DFT results

Calculations on the (111) facet of Sr3SiO5 [P4/ncc] with DFT (r2SCAN) yield a surface energy γ of 1.1 J/m2.